Calculated properties

PBEsol+SOC run on USbTe (P4/nmm), neutral Sb-on-Te antisite, 24-atom cell finished: density of states within about 0.4 eV of the Fermi energy = 1.792 states/eV per atom, M_tot per cell = 15.83 μ_B, largest local magnetic moment (spin contribution) = 1.931 μ_B, largest magnitude of the atomic orbital moment μ_L = 2.904 μ_B